Within r²SCAN, Sr2Zn3Cd5 [P-4m2] is found to have a mass density of 6.406 g/cm^3, an average nearest-neighbor distance of 2.869 angstrom, a lattice parameter along the a axis of 4.572 angstrom, a unit-cell edge length c of 11.58 angstrom and a first-shell ⟨d⟩ at the Cd site of 2.837 angstrom.
Within r²SCAN, Ni3RhPt2 [P3m1, No. 156] is found to have a mass density of 14.13 g/cm^3, an average nearest-neighbor distance of 2.526 angstrom, a lattice parameter along the a axis of 2.665 angstrom, a unit-cell edge length c of 12.79 angstrom and a mean Ni-site bond distance (CN = 12) of 2.579 angstrom.
Zr3Fe2Ni [I4/mmm, No. 139] was studied in PBEsol, where its mass density equals 7.944 g/cm^3, its average nearest-neighbor distance equals 2.705 angstrom, its lattice parameter along the a axis equals 4.423 angstrom, its unit-cell edge length c equals 18.98 angstrom and its mean Zr-site bond distance (CN = 8) equals 2.719 angstrom.
Hf8V [I4/mmm] was studied in PBEsol, where its mass density equals 13.37 g/cm^3, its average nearest-neighbor distance equals 2.910 angstrom, its lattice parameter along the a axis equals 10.84 angstrom, its unit-cell edge length c equals 3.127 angstrom and its first-shell ⟨d⟩ at the Hf site equals 3.125 angstrom.